{"compound": "Ho2 Pb1 S4", "space_group": "Pnma, #62", "method": "r2SCAN+rVV10", "remark": "4f levels left out", "calculated E_g [eV]": 2.43}
{"compound": "Ca10 O25 V6", "space_group": "P6̄, #174", "method": "r2SCAN, of the electrons alone, at long wavelengths", "optical refractive index": 1.834, "birefringence": 0.015}